Computed values

Calculations on HfPd2Te4Se2 (P3m1, #156) ((0001) plane strained biaxially by +1.6%, remaining dimensions unchanged) with vdW-DF-cx yield a N(E) within ~0.2 eV of E_F of 0.493 states/eV per atom. With WC, we obtain for TaN (P63mc) a N(E) within ~0.2 eV of E_F of 0.216 states/eV per atom and a Fermi-surface average of v_F of 3.084 10⁵ m/s. With DFT (PBE), we obtain for PtNi3Si4 (Pm) (-1.5% biaxial strain in the (001) plane) a N(E) within ~0.2 eV of E_F of 0.286 states/eV per atom. Calculations on PtAg (P4/mmm, #123) with DFT (r2SCAN) yield a N(E) within ~0.2 eV of E_F of 0.519 states/eV per atom. Calculations on ordered Hf0.75Zr0.25N (Cmmm, #65) with DFT-LDA yield a N(E) within ~0.2 eV of E_F of 0.326 states/eV per atom. Calculations on CoAgAl (I4mm) (+1.6% uniaxial strain along [001]) with DFT (r2SCAN) (remark: doubtful) yield a N(E) within ~0.2 eV of E_F of 0.455 states/eV per atom. With DFT (PBE), we obtain for HfMoN2 (P-3m1, #164) (remark: doubtful) a N(E) within ~0.2 eV of E_F of 0.284 states/eV per atom. With DFT (PBEsol), we obtain for Co2HfGa2 (I4/mmm, #139) a N(E) within ~0.2 eV of E_F of 0.529 states/eV per atom. With r²SCAN+D3(BJ), we obtain for NaGaSeTe (P-6m2) (on the lattice of InGaSeTe) a N(E) within ~0.2 eV of E_F of 0.688 states/eV per atom. With r²SCAN+rVV10, we obtain for CuO4I (I-42m, #121) (remark: doubtful) a N(E) within ~0.2 eV of E_F of 0.214 states/eV per atom. With rVV10, we obtain for AgAl (R-3m, #166) a N(E) within ~0.2 eV of E_F of 0.294 states/eV per atom. With optB88-vdW, we obtain for TaMoS2Se2 (Pm, #6) a N(E) within ~0.2 eV of E_F of 0.544 states/eV per atom. With DFT (PBEsol), we obtain for Zr6PtGa2 (P-62m, #189) a N(E) within ~0.2 eV of E_F of 1.041 states/eV per atom. Calculations on KFe2As2 (I4/mmm, #139) (uniaxially strained by +1% along [100], zero transverse strain) with DFT (PBEsol) yield a N(E) within ~0.2 eV of E_F of 0.861 states/eV per atom, a spin polarization P close to the Fermi level of -65.61 %, a largest local spin magnetic moment μ_spin of 0.787 μ_B, an elastic strain energy of 0.422 meV atom⁻¹ and an axial stress under uniaxial loading (tensile positive) of 0.796 GPa. With DFT-LDA, we obtain for VTiSi2 (Cmmm) a N(E) within ~0.2 eV of E_F of 0.660 states/eV per atom. With DFT (PBE), we obtain for body-centered cubic Ta a N(E) within ~0.2 eV of E_F of 1.293 states/eV per atom and a Fermi-surface average of v_F of 6.154 10⁵ m/s. Calculations on Ag3Cu4Al3 (P3m1, #156) (+4.5% isotropic strain within the (0001) plane) with WC yield a N(E) within ~0.2 eV of E_F of 0.277 states/eV per atom. Calculations on LiAlNb2O6 (Pmm2, #25) with DFT (r2SCAN) yield a N(E) within ~0.2 eV of E_F of 0.323 states/eV per atom. Calculations on half-Heusler MgCuSn with MS2 yield a N(E) within ~0.2 eV of E_F of 0.333 states/eV per atom and a Fermi-surface average of v_F of 10.21 10⁵ m/s. Calculations on WN (F-43m) with RPBE yield a N(E) within ~0.2 eV of E_F of 0.922 states/eV per atom and a Fermi-surface average of v_F of 4.817 10⁵ m/s. Calculations on Ga4As3Bi (Pmm2, #25) (-0.75% isotropic strain within the (001) plane) with RPBE yield a N(E) within ~0.2 eV of E_F of 0.012 states/eV per atom. Calculations on RhPtCu6 (P-6m2) with DFT (PBEsol) yield a N(E) within ~0.2 eV of E_F of 0.591 states/eV per atom. With DFT (PBEsol), we obtain for A15 V3Ga a N(E) within ~0.2 eV of E_F of 1.825 states/eV per atom. With optB86b-vdW, we obtain for CsRb (P4/mmm) (-2.4% biaxial strain in the (001) plane) (remark: doubtful: it relaxed to a cell whose proportions differ from the given one's by over 8%) a N(E) within ~0.2 eV of E_F of 0.993 states/eV per atom, a Fermi-surface average of v_F of 4.521 10⁵ m/s, an elastic strain energy of 1.016 meV atom⁻¹ and a half-trace of the in-plane stress tensor (compression negative) of -0.035 GPa. Calculations on L10 NiCu (P4/mmm, #123) (+1.5% isotropic strain within the (100) plane) with DFT (PBE) (remark: doubtful) yield a N(E) within ~0.2 eV of E_F of 1.207 states/eV per atom and a half-trace of the in-plane stress tensor (compression negative) of 4.327 GPa. With AM05, we obtain for MnFePt6 (P4/mmm, #123) a N(E) within ~0.2 eV of E_F of 0.840 states/eV per atom, a spin polarization P close to the Fermi level of 2.62 % and a largest local spin magnetic moment μ_spin of 3.756 μ_B. With PBE+D3(BJ), we obtain for InTe (P63/mmc) a N(E) within ~0.2 eV of E_F of 0.342 states/eV per atom, a G_H of 24.12 GPa, an E_Hill of 61.38 GPa, a Poisson's ratio (Hill) of 0.273, a v_L (polycrystal) of 3.382 km/s and an aggregate shear-wave velocity V_S of 1.891 km/s. With rev-vdW-DF2, we obtain for AlB2-type NbB2 (P6/mmm, #191) a N(E) within ~0.2 eV of E_F of 0.349 states/eV per atom and a Fermi-surface average of v_F of 8.174 10⁵ m/s. With DFT (PBE), we obtain for Ti2P4S (P-6m2) a N(E) within ~0.2 eV of E_F of 0.658 states/eV per atom. With SCC-DFTB (tight binding), we obtain for simple cubic Si a N(E) within ~0.2 eV of E_F of 0.498 states/eV per atom and a Fermi-surface average of v_F of 11.03 10⁵ m/s. Calculations on Ag5CuSn2 (Pm, #6) (uniaxially strained by +1% along [100], zero transverse strain) with DFT (PBE) yield a N(E) within ~0.2 eV of E_F of 0.267 states/eV per atom. With DFT (PBE), we obtain for NiAuSn6Bi2 (C2) (-0.75% biaxial strain in the (010) plane) a N(E) within ~0.2 eV of E_F of 0.456 states/eV per atom.